Q: What does SCAN+rVV10 give for a neutral vacant gallium site (site 4 of 4) in ordered In₀.₁₂₅Ga₀.₅Al₀.₃₇₅N (Pm) (64-atom supercell)?
A: The total spin magnetic moment of the cell is 3.001 Bohr magnetons and the largest atomic spin magnetic moment is 0.567 Bohr magnetons.

Q: What does LDA give for the (001) surface of platinum disulfide (PtS₂) (Fd3̄m) (t_film = 7.5 Å)?
A: The work function is 5.74 eV.